LDA gives a freestanding sheet of LiBiCl4 (C2/m) (2 layers) an E_vac − E_CBM of 4.86 eV. revPBE+D3(BJ) gives a freestanding sheet of ordered In0.75Ga0.25Se (Cm) (2 layers) (remark: doubtful) an E_vac − E_CBM of 4.60 eV. r2SCAN+D3(BJ)-ATM gives the (100) ordered Hf0.5Ti0.5O2 surface (C2/m) (12.2 Å film) an E_vac − E_CBM of 3.40 eV. GGA-PBEsol predicts that the (001) rutile-type SiO2 surface (8.1 Å film) has an E_vac − E_CBM of 4.27 eV. As measured, SiO2 (amorphous) has an electron affinity of 0.9 eV (300 K, approximate). GGA-PBEsol gives the (010) ordered Sn0.125Si0.875 surface (Cmm2) (19.0 Å film, hydrogen-capped) an E_vac − E_CBM of 3.97 eV. LAK gives the (010) ordered Sn0.5Ge0.5Se0.25Te0.75 surface (Cm) (10.8 Å film) an E_vac − E_CBM of 3.94 eV. LDA predicts that the (010) Be3ZnSTeSe2 surface (Cm) (11.4 Å film) has an E_vac − E_CBM of 4.38 eV. GGA-PBEsol gives the (110) rocksalt AgCl surface (Fm-3m) (21.2 Å film) an E_vac − E_CBM of 4.68 eV. Experiment gives AgCl (Fm-3m) an electron affinity of 3 eV. HSE06 predicts that the (10-10) ScAl3O6 surface (P-3m1) (10.9 Å film) has an E_vac − E_CBM of 2.65 eV. PW91 gives the (11-20) surface of CuPt-ordered InGaP2 (R3m) (6.1 Å film) an E_vac − E_CBM of 4.59 eV. r²SCAN gives the (110) surface of YScN2 (P4/mmm) (14.2 Å film) an E_vac − E_CBM of 2.89 eV. GGA-PBE gives the (11-20) InGaBAs3 surface (P3m1) (7.9 Å film) an E_vac − E_CBM of 4.12 eV. HSE06 predicts that a freestanding sheet of BiScInSbTe6 (remark: doubtful) has an E_vac − E_CBM of 4.79 eV. GGA-PBE gives the (110) surface of Cs3K2Cl5 (P4/mmm) (11.5 Å film) an E_vac − E_CBM of 1.15 eV. GGA-PBEsol predicts that the (110) surface of Sc4AlN5 (I4/mmm) (6.6 Å film) has an E_vac − E_CBM of 3.18 eV. HSE06@PBE gives the (010) Ca4PAsI2 surface (C2/m) (6.5 Å film) an E_vac − E_CBM of 2.53 eV.